First-principles data

Within GFN1-xTB (tight binding), GeSi2N4 in Pm (+2.4% biaxial strain in the (100) plane) is found to have a calculated band gap of 3.23 eV. TiSiC$_{2}$ in P3m1, #156 (using the HfSiC$_{2}$ cell parameters) was studied in GGA-PBEsol, where its calculated smallest direct gap equals 1.006 eV. Within HSE06@PBE, SeO$_{2}$ in Pmc2$_{1}$, #26 (biaxial ε$_{∥}$ = +2%, (001) plane) (remark: doubtful: the step to a band edge, which was taken from another method's bands, may not hold here) is found to have a calculated band gap of 4.81 eV. K$_{2}$Na$_{2}$OI$_{2}$ in I4/mmm, #139 was studied in GGA-PBEsol, where its volume equals 30.1 Å³ per atom. Within GGA-PBE, Sr$_{2}$ZrNbO$_{6}$ in P4/mmm, #123 is found to have a volume of 14.0 Å³ per atom. VZn$_{3}$ in Pm$\bar{3}$m, #221 (-4.5% (001) biaxial strain, out-of-plane dimension fixed) was studied in LDA, where its density of states within about 0.2 eV of the Fermi level equals 0.406 states/eV per atom, its mean Fermi velocity equals 4.067 10⁵ m/s, its energy relative to the unstrained cell equals 63.63 meV/atom and its mean in-plane stress, positive in tension equals -19.64 GPa. ordered AlP$_{0.5}$As$_{0.5}$ in R$\bar{3}$m, #166 (biaxial ε$_{∥}$ = -1%, (0001) plane) was studied in MACE-MPA-0 (machine-learned potential), where its volume equals 17.0 Å³ per atom. In$_{2}$AlSb$_{3}$ in P3m1, #156 was studied in GGA-PBEsol, where its volume equals 32.8 Å³ per atom. HfNiSi in F$\bar{4}$3m, #216 was studied in WC, where its hole mass (harmonic mean over directions) equals 0.716 m_e. In experiments on unstrained PdCoO2 (delafossite, R-3m), a = 2.83, c = 17.743 Å. Within GGA-PBEsol, delafossite PdCoO2 in R-3m (-0.5% uniaxial strain along [11-20]) is found to have a lattice constant a of 2.813 Å, a lattice constant c of 17.63 Å, a density of 8.160 g/cm³, a mean distance to the nearest neighbour of 1.907 Å, a shortest distance from O to its first shell of neighbours of 1.882 Å and a longest distance from O to its first shell of neighbours of 1.982 Å. Within LDA (VWN), bcc Ru is found to have a density of states within about 0.2 eV of the Fermi level of 1.875 states/eV per atom and a mean Fermi velocity of 3.812 10⁵ m/s. PbCdS$_{2}$ in P4/mmm, #123 (using the SnCdS$_{2}$ cell parameters) was studied in GGA-PBE, where its density of states within about 0.2 eV of the Fermi level equals 0.136 states/eV per atom, its shear modulus (Hill average) equals 32.30 GPa, its Young's modulus (Hill average) equals 84.06 GPa, its elastic constant C11 equals 111.6 GPa, its elastic constant C12 equals 67.81 GPa and its elastic constant C13 equals 31.70 GPa.